First-principles data

1. reaction Ru(cymene)(tmm)(g) + 9 H2(g) + 3 NH3(g) → Ru(s) + 3 HCN(g) + 11 CH4(g), cymene: p-cymene, tmm: trimethylenemethane: CCSD(T) with measured sublimation enthalpies ΔH_298K for the reaction -4.73 eV
2. gaseous [Ta(OEt)5]2: PBE0-D3(BJ) total dipole moment 0.93 D, energy of the highest occupied molecular orbital -7.27 eV, calculated frontier orbital energy gap 6.94 eV, ZPE correction to the electronic energy 1855.4 kJ/mol, standard molar entropy at 298 K 1122 J/(mol K), harmonic frequency of the strongest IR band 1186 cm⁻¹